DFT results

* HfTi4Sn in P6/mmm, no. 191: DFT (r2SCAN) plasma energy 1.62 eV, root mean square (RMS) electron velocity on the Fermi surface 2.52 ×10⁵ m/s, ρ0λ product 50.2 ×10⁻¹⁶ Ω m², ωp,min 1.49 eV, Drude plasma energy (maximum over directions) 1.68 eV, resistivity–mean free path product along the best axis 47.7 ×10⁻¹⁶ Ω m²